Computed values

| Compound | Space group | Case | Method | Remark | Result |
|---|---|---|---|---|---|
| ordered Hf0.5Zr0.5O2 | Pc, no. 7 | Al–Ti complex (Al_Zr–Ti_Hf), ordered alloy | r2SCAN | the host may rearrange around Al_Zr–Ti_Hf(+1) | (+/0) thermodynamic transition level above the valence band edge -0.03 eV |
| Al2O5Si | Pnnm, no. 58 | substitutional P on the Si site (P_Si) | DD-RSH-CAM | - | (+/−) thermodynamic transition level above the valence band edge 7.70 eV; (+/−) thermodynamic transition level below the conduction band edge 1.69 eV |
| As4Be2SiSn | I-4, no. 82 | substitutional Al on the Sn site (Al_Sn) | HSE06 | - | acceptor ionization energy (0/−) 0.03 eV; (0/−) thermodynamic transition level below the conduction band edge 1.28 eV |
| orthorhombic O3W | Pbcn, no. 60 | interstitial Li (Li_i) | r2SCAN with HSE06 band edges | - | (+/0) thermodynamic transition level above the valence band edge 2.88 eV; donor ionization energy (+/0) 0.00 eV |
| BClO7Tm4 | P21/c, no. 14 | O antisite on the Cl site (O_Cl) | HSE06 | further charges may be stable; 4f levels left out | (2+/+) thermodynamic transition level above the valence band edge 0.44 eV; (2+/+) thermodynamic transition level below the conduction band edge 6.10 eV; (+/−) thermodynamic transition level above the valence band edge 1.85 eV; (+/−) thermodynamic transition level below the conduction band edge 4.68 eV |
| chalcopyrite As2GeZn | - | Ge antisite on the Zn site (Ge_Zn) | DD-RSH-CAM | - | (2+/+) thermodynamic transition level above the valence band edge 0.87 eV; (2+/+) thermodynamic transition level below the conduction band edge 0.31 eV; (+/0) thermodynamic transition level above the valence band edge 1.08 eV; donor ionization energy (+/0) 0.09 eV |
| BaNaO9P3 | P212121, no. 19 | substitutional F on the O site (F_O), Wyckoff position 4a (0.01, 0.06, 0.93) | r2SCAN with HSE06 band edges | - | (+/−) thermodynamic transition level above the valence band edge 4.61 eV; (+/−) thermodynamic transition level below the conduction band edge 2.85 eV |
| barium yttrium silver selenide (BaYAgSe3) | Cmcm, no. 63 | substitutional K on the Ba site (K_Ba) | HSE06 | - | acceptor ionization energy (0/−) 0.03 eV; (0/−) thermodynamic transition level below the conduction band edge 2.04 eV |